1. Th2Pt3Al5 [Cmc2_1, #36]: r2SCAN meta-GGA incompressibility 128 GPa
2. La8Ge5S [I-4, #82], element: S: r2SCAN, harmonic single-axis r.m.s. atomic displacement √⟨u²⟩ of S at T = 298 K (r2SCAN meta-GGA) 0.139 Å
3. stannite CuZn2GaS4, temperature: 300, grain: 20, mass of: S, mass: 79.0: Boltzmann equation in r2SCAN, with S's mass set to 79 directionally averaged κL at 300 K from the r2SCAN phonon BTE with one element's mass altered 11.48 W/m-K, lattice thermal conductivity along the most conductive direction at 300 K (BTE, r2SCAN, atomic mass of one element changed) 12.04 W/m-K, lattice thermal conductivity along the least conductive direction at 300 K (BTE, r2SCAN, one element's atomic mass modified) 11.20 W/m-K, κ_lat anisotropy ratio (max/min) at 300 K from the r2SCAN phonon BTE with mass substitution on a single element 1.07, orientationally averaged lattice thermal conductivity κl at 300 K with monoisotopic elements and mass substitution on one species (Peierls–Boltzmann equation, r2SCAN) 11.61 W/m-K, average phonon linewidth-to-frequency ratio at 300 K from the r2SCAN Boltzmann transport equation with the mass of one element modified 1.26 %
4. Na2PdSe2 [Cmc2_1, #36]: r2SCAN+rVV10 κL along the highest-κ direction at 300 K (r2SCAN, BTE) 3.79 W/m-K
5. Ti3Sn2O10 [Cmm2, #35]: HSE06 hybrid DFT calculated bandgap 3.40 eV
6. γ-pentatantalum trisilicide: r2SCAN meta-GGA crystallographic density Dx 12.92 g/cm3, energy relative to the most stable decomposition products 122 meV atom⁻¹, energy of cohesion 7.23 eV/atom, N(EF) 0.64 per eV per atom [observed: density 13060 kg/m³ (hexagonal)]
7. Na2Sb4O11 [R-3c]: r2SCAN meta-GGA κL along the highest-κ direction at 300 K (r2SCAN, BTE) 5.00 W/m-K
8. NaPd2AuSi2 [Imma], (010) surface: r2SCAN meta-GGA work function 3.68 eV